First-principles data

Formula & System & Method & Theoretical thin-slab band gap including surface states before the reaction [eV] & Highest occupied orbital energy E$_{HOMO}$ of the unreacted slab (vacuum level at zero) [eV] & Energy of the slab's lowest unoccupied state relative to the vacuum level before reaction [eV] & Theoretical gap between the highest occupied and lowest unoccupied levels of the thin slab at the transition state (surface states included) [eV] & Theoretical thin-slab band gap including surface states after the reaction and removal of any gaseous product [eV] & E$_{HOMO}$ − E$_{vac}$ of the slab after the reaction step with any gaseous product removed [eV] \\
\hline
α-cristobalite SiO$_2$(101) surface with 4.9 single silanol groups/nm² & reaction O-As(NMe2)2* + H2O → O-As(NMe2)(OH)* + HNMe2 (co-reactant's ligand exchange; following O-H* + As(NMe2)3 → O-As(NMe2)2* + HNMe2; the grafted As is bonded to one O of the surface), 1.63 nm² cell & HSE06-D3(BJ)//r²SCAN+rVV10 & 5.19 & -6.12 & -0.93 & 4.73 & 5.38 & -6.41 \\